According to harmonic transition-state theory on r²SCAN+rVV10//rev-vdW-DF2, the reaction Rh(acac)(cod)* → Rh(CH3C(O)CHC(CH2)O)(cod)* + H* on Rh(211) precovered with 7.3 CO per nm² (1.78 nm² cell, acac: acetylacetonate, cod: 1,5-cyclooctadiene) (remark: the same calculation in rev-vdW-DF2 missed its lab check on clean surfaces' barriers; the barrier may be too high, as the path starts above the reactants' lowest state; the slab's lower magnetic state isn't used; may be too fast, as any rise to the separated fragments isn't counted) has a log10 of the forward rate constant in s⁻¹ (200 °C) of 7.1, a log10 of the forward rate constant in s⁻¹ (300 °C) of 8.0, a log10 of the forward rate constant in s⁻¹ (400 °C) of 8.6 and a log10 of the reaction probability per collision from the gas (300 °C, if the layer doesn't block it) of 0.0. According to harmonic transition-state theory on rev-vdW-DF2, the surface reaction Ir(CH<sub>2</sub>CHCH<sub>2</sub>)(CO)<sub>3</sub>(ads) + O(ads) → Ir(CO)<sub>3</sub>(ads) + CH<sub>2</sub>CH(CH<sub>2</sub>)O(ads) on Ir(111) bearing 7.4 preadsorbed O per nm² (in-plane cell area 1.61 nm²) (remark: this method missed its lab check on clean surfaces' barriers; a ligand is bound by another atom than usual; an adsorbed state may be short-lived; the barrier may be far too high, as the path may not begin at the reactant's lowest pose; a lower path, on which other bonds change too, may exist; the barrier may be too low, as DFT didn't follow the whole path; a lower path may have been missed; may be too fast, as any rise to the separated fragments isn't counted) has a log10 of the forward rate constant in s⁻¹ (200 °C, per site at unit coverages) of -15.5, a log10 of the forward rate constant in s⁻¹ (300 °C, per site at unit coverages) of -10.2 and a log10 of the forward rate constant in s⁻¹ (400 °C, per site at unit coverages) of -6.5. At the harmonic transition-state theory on optB88-vdW//rev-vdW-DF2 level, Ru(chd)(CO)(ads) → Ru(CO)(ads) + chd(ads) on Ru(10-11) (chd: 1,3-cyclohexadiene) (remark: the same calculation in rev-vdW-DF2 missed its lab check on barriers; an adsorbate's ring lies on the surface, and has nearly left its metal; close to its periodic image, so may depend on the cell's size; the barrier may be too low, as DFT didn't follow the whole path; DFT didn't follow the whole path) shows a log10 of the forward rate constant in s⁻¹ (200 °C) of -0.2, a log10 of the forward rate constant in s⁻¹ (300 °C) of 2.1 and a log10 of the forward rate constant in s⁻¹ (400 °C) of 3.7.